- C4H12Cl2CoN20 (P4nc, #104), under 4 GPa: HSE06 hybrid DFT magnetic moment 0.0 μB per atom
- Ca3HgO (Pm-3m, #221): DFT-LDA (remark: without LO-TO splitting) highest zone-center phonon 303 cm⁻¹
- AgAuCu4 (C2/m, #12), uniaxially strained by -1% along [010]: DFT (PBEsol) computed band gap 0.0 eV
- Sr2CaNSb (Imma): DFT (PBEsol) density 4.556 g/cm³, mean distance to the nearest neighbour 2.702 Å, lattice constant a 7.272 Å, lattice constant b 9.680 Å, lattice constant c 7.272 Å, mean distance from the Sb site to its 11 nearest neighbours 3.557 Å
- NaUF6 (R-3, #148): DFT (PBEsol) (remark: doubtful: the cell is unstable against strain in DFT) elastic constant C11 22.22 GPa, elastic constant C12 33.77 GPa, elastic constant C13 4.23 GPa, elastic constant C33 16.19 GPa, elastic constant C44 2.13 GPa
- Ti2ZnGa (P4/mmm): AM05 volume 15 Å³ per atom
- ScZr3Cu4 (I4/mmm, #139), I4/mmm site ordering, fraction of unlike pairs = 50%: DFT-LDA computed band gap 0.0 eV
- HfPdAu (I4mm, #107): r2SCAN meta-GGA volume 18 Å³ per atom
- scheelite LuVO4, shear strain of +2.25% between the [001] and [100] directions: DFT (PBEsol) (remark: doubtful: the differences between the cells may be largely numerical noise or rounding) electron effective mass 2.07 electron masses
- Nb3CrC3 (R3m), +1.5% biaxial strain in the (0001) plane: r²SCAN-L density of states within about 0.2 eV of the Fermi level 0.387 states/eV per atom
- gamma-Ti3O5, shear strain of +1.5% between the [010] and [100] directions: MACE-MPA-0 (machine-learned potential) energy relative to the unstrained cell 0.420 meV/atom, shear stress 0.822 GPa
- CoCrS2Br2, free-standing 2D crystal, +1% uniaxial strain along the shortest lattice vector: DFT (PBEsol) transverse strain in the plane -0.086 %
- V3NP (I4/mcm, #140), using the Cr3NP cell parameters: HSE06 hybrid DFT density of states within about 0.2 eV of the Fermi level 0.519 states/eV per atom
- Ti2SiAsTe2 (P-4m2, #115): r²SCAN+rVV10 computed band gap 0.0 eV
- RuRhAl4 (Cmmm): PET-OMat-S (machine-learned potential) lowest optical phonon at the zone centre (negative if imaginary) 112.8 cm⁻¹
- FeV2S6 (C2/m, #12): rev-vdW-DF2 formation energy -0.9 eV per atom
- AuCu2Sn3 (P6_3/mmc, #194): WC (remark: doubtful: it includes the strain energy of another functional's geometry) formation energy -0.1 eV per atom
- Sc6IrCo5 (Cmmm): DFT (PBEsol) formation energy -0.5 eV per atom
- Y2Ru3Ag (R-3m): PET-OMat-S (machine-learned potential) volume 19 Å³ per atom
- Rb2MgZn2S4 (C2/m, #12): SevenNet-0 (machine-learned potential) (remark: without LO-TO splitting) highest zone-center phonon 276 cm⁻¹
- andalusite (Al2SiO5), under 4 GPa: r2SCAN meta-GGA electron effective mass 0.47 electron masses
- NbIrSi (F-43m, #216): M06 computed band gap 1.9 eV
- RuPt3GeSi3 (R3, #146): MACE-MPA-0 (machine-learned potential) elastic constant C44 17.03 GPa, Poisson's ratio (Hill average) 0.432, longitudinal speed of sound in a polycrystal 4.075 km/s, transverse speed of sound in a polycrystal 1.406 km/s, elastic Debye temperature 195.7 K
- C12H12Br2Cl2AgN2 (P-1, #2): HSE06+D3(BJ) volume 12 Å³ per atom